DFT results

formula & symmetry & case & theory & remark & substitution energy [eV] \\
\hline
Al$_2$LiPd & Fm-3m, No. 225 & manganese replacing lithium (MnLi), 1 of 8 replaced & LDA & doubtful & 0.67 \\
Mg2Zn3O5 & R3m & Cd substituting for Zn (site 2 of 3), 1 in 9 & BLYP & doubtful: it includes the strain energy of another functional's geometry & 1.10 \\
Al$_3$Mg$_5$ & Amm2, No. 38 & cadmium replacing aluminum (CdAl) (site 2 of 3), 1 of 24 replaced & PBE+D3(BJ) & doubtful: it includes the strain energy of another functional's geometry & -0.27 \\
WC-type NNb & - & carbon replacing nitrogen (CN), biaxial ε$_∥$ = -0.5% on (0001), doping level 1/27 & PBE & - & 1.52 \\
Cu$_2$FeS$_4$Sn & Fmm2, No. 42 & aluminum replacing tin (AlSn), 1 of 4 replaced & r²SCAN & doubtful: it includes the strain energy of another functional's geometry & -1.95 \\
delta-MoN & P6$_3$mc, No. 186 & oxygen replacing nitrogen (ON) (site 2 of 2), 1 of 16 replaced & PBE & - & -1.21 \\
famatinite Cu$_3$S$_4$Sb & - & silicon replacing antimony (SiSb), 1 of 4 replaced & PBEsol & - & -1.67 \\
fluorite-type CoSi$_2$ & - & arsenic replacing silicon (AsSi), 1 of 16 replaced & SevenNet-0 (machine-learned potential) & - & 0.32 \\
Mn4Al11 & P-1 & Zn substituting for Al (site 3 of 6), 1 in 22 & PBEsol & - & 0.56 \\
HfO$_4$Zr & I4$_1$/a, No. 88 & yttrium replacing zirconium (YZr), 1 of 4 replaced & MACE-MPA-0 (machine-learned potential) & - & 1.20 \\
NbS$_2$Se$_2$W & P-6m2, No. 187 & antimony replacing sulfur (SbS), 1 of 8 replaced & r²SCAN & doubtful: it includes the strain energy of another functional's geometry & 2.45 \\
WMo3S8 & P-6m2 & As substituting for S (site 4 of 4), 1 in 24 & r²SCAN & doubtful: it includes the strain energy of another functional's geometry & 2.17 \\
CrMn$_2$Te$_3$ & P-1, No. 2 & lithium replacing chromium (LiCr), 1 of 4 replaced & SevenNet-l3i5 (machine-learned potential) & - & -1.58 \\
AgP$_2$S$_6$Sc & P-31c, No. 163 & hafnium replacing scandium (HfSc), 1 of 4 replaced & MACE-MPA-0+D3(BJ) (machine-learned potential) & - & 0.71 \\
C$_2$NbTa & R-3m, No. 166 & boron replacing carbon (BC), 1 of 14 replaced & r²SCAN & - & 0.06 \\
Al$_3$As$_2$P & Imm2, No. 44 & tellurium replacing phosphorus (TeP), 1 of 5 replaced & LDA & - & 1.33 \\